DFT results

Compound & Space group & Method & Remark & Mixing enthalpy with respect to F$\bar{4}$3m CuI and F$\bar{4}$3m CuBr [meV/atom] \\
\hline
cubic ordered CuI$_{0.75}$Br$_{0.25}$ & No. 215 & DFT (LDA) & doubtful: it includes the strain energy of another functional's geometry & 8.178 \\
Cu2IBr & P-4m2 & r2SCAN+D3(BJ) & doubtful: it includes the strain energy of another functional's geometry & 8.852 \\